First-principles data

Formula  Space group  System  Theory  Remark  Result
BaMg₂AgSi  I4mm  (100) surface plane, d_slab = 4.5 Å  HSE  doubtful: it includes the strain energy of another functional's geometry  surface energy γ 0.73 J/m2
VTaNbC₃  P3m1  hafnium on the vanadium site (site 1 of 2), doped with 16.7% hafnium  r2SCAN+SOC  -  density of states N(E) averaged over approximately EF ± 0.4 eV 0.404 states/eV per atom
Ag₄Cu₃Al  R3m  (112̄0) surface plane, d_slab = 7.0 Å  HSE  -  density of states N(E) averaged over approximately EF ± 0.2 eV 0.231 states/eV per atom
NbCo₃Al₂  P4/mmm  (101) surface plane, d_slab = 10.6 Å  LDA  -  vacuum work function 4.35 eV
Ba₃MgLa₃Se₈  R3̄m  neutral selenium vacancy (5-fold site), 30 atoms per supercell, pure elements as reference  PET-OMAD-S (machine-learned potential)  -  energy of formation 3.83 eV
CoPd₂Ni₂  I4/mmm  neutral hydrogen interstitial, 25-site supercell  r²SCAN  -  maximum host-atom displacement 0.070 Å
PdAgO₃  Cmmm  sulfur on the oxygen site (3-fold site), 1/18 substitution  MACE-MPA-0 (machine-learned potential)  -  energy of substitution 0.85 eV
NiPS  Pca21  neutral S-on-P antisite, 24-atom cell  rMS-RPBEl  -  density of states N(E) averaged over approximately EF ± 0.4 eV 0.583 states/eV per atom
AlB2-type vanadium diboride  P6/mmm  (101̄1) surface plane, d_slab = 15.6 Å  r²SCAN  -  surface energy γ 2.15 J/m2
CoCu₂Al  R3m  (112̄0) surface plane, d_slab = 7.8 Å  HSE  doubtful  vacuum work function 4.36 eV
B₈N₃P₄As  Pmm2  -  HSE  -  calculated largest eigenvalue gap in the neighborhood of the Fermi level 1.402 eV; calculated electronic gap between occupied and empty levels 1.402 eV
WMoCu₂Al₈  P312  -  LDA  -  density of states N(E) averaged over approximately EF ± 0.4 eV 0.575 states/eV per atom
Ta4NbMo5  P4/mmm  (110) surface, 9.0 Å film  r2SCAN+D3(BJ)-ATM+SOC  doubtful: it includes the strain energy of another functional's geometry  surface energy γ 3.11 J/m2
HfSn₂S₆  P3̄m1  arsenic on the sulfur site (site 1 of 3), 1/24 substitution  HSE06+D3(BJ)  -  calculated largest eigenvalue gap in the neighborhood of the Fermi level 0.711 eV; calculated electronic gap between occupied and empty levels 0.000 eV; net μ_spin per cell 1 Bohr magnetons; highest spin magnetic moment among all atomic sites 0.293 Bohr magnetons
AgZnVO₄  I4̄  (100) surface plane, d_slab = 10.1 Å  r²SCAN  -  calculated direct band gap 2.588 eV
MgZnTe₂  -  (110) film, slab thickness of about 11 Å  r²SCAN  -  E_vac − E_VBM 5.71 eV
CsSc₃Cu₂Te₆  C2/m  neutral scandium vacancy (7-fold site), 36 atoms per supercell, pure elements as reference  LDA  doubtful: it includes the strain energy of another functional's geometry  energy of formation 4.46 eV
C15 PuAl₂  -  -  r²SCAN  -  calculated electronic gap between occupied and empty levels 0.023 eV
FeCo₅Ni₂  I4/mmm  (100) surface plane, d_slab = 5.2 Å  r2SCAN+rVV10  -  vacuum work function 4.59 eV
H₆Cu₃NiO₆Cl₂  R3̄m  neutral oxygen vacancy, 36-site supercell  LDA  doubtful: the moment doesn't fit the electron count, so bands are partly filled on this k-mesh  calculated electronic gap between occupied and empty levels 0.000 eV
Heusler MnCo₂Si  -  rhodium on the manganese site, 1/8 substitution  PBEsol+DMFT  -  maximum long-time d-shell magnetic moment in the paramagnetic phase 3.328 Bohr magnetons; largest instantaneous d-shell magnetic moment 3.524 Bohr magnetons
Ti₃Si₅C₈  R3m  germanium on the carbon site (site 5 of 8), doped with 12.5% germanium  GGA-PBEsol  -  cell length a 3.165 Å; lattice parameter c 68.70 Å; average distance from the dopant site to its 4 nearest neighbors 2.640 Å; atomic volume change ΔΩ/Ω0 10.38 %
Ca₆VO₈  Fm3̄m  yttrium on the calcium site, 1/12 substitution  HSE  -  net μ_spin per cell 3 Bohr magnetons; highest spin magnetic moment among all atomic sites 1.272 Bohr magnetons
Bi₃SbSTe₅  Cm  neutral bismuth-on-tellurium antisite (site 2 of 5), 30-site supercell  SCAN+rVV10  doubtful  net μ_spin per cell 0.470 Bohr magnetons; highest spin magnetic moment among all atomic sites 0.033 Bohr magnetons